Q: What does r2SCAN give for Zr$_{2}$Cu (0 0 1) (C2/m)?
A: The surface formation energy is 1.8 J m-2.

Q: What does r2SCAN give for antiperovskite Sc$_{3}$SnC (1 0 0)?
A: The surface formation energy is 1.4 J m-2.